Simulation summary

## WS2, free-standing 2D crystal, parallel bilayer, S-on-S stacking
r2SCAN+rVV10 results
electron affinity: 3.98 eV